DFT results

[DFT (r2SCAN)] AgPd3Zn2Si4 [C2]: average distance from Pd to its 9 nearest neighbors = 2.619 Å, average distance from Ag to its 9 nearest neighbors = 2.685 Å
[DFT (r2SCAN)] Zr4Pt2NiPd [Pm]: average distance from Pd to its 9 nearest neighbors = 2.836 Å, average distance from Ni to its 9 nearest neighbors = 2.775 Å